When B diffusion along the Σ11 (332)[1-10] symmetric tilt grain boundary in bcc Mo is calculated with RPBE (remark: the same calculation in r2SCAN missed its lab check), the energy of the substitutional B above the most stable state of B there is 0.91 eV and the energy of the interstitial B above the most stable state of B there is 0.00 eV.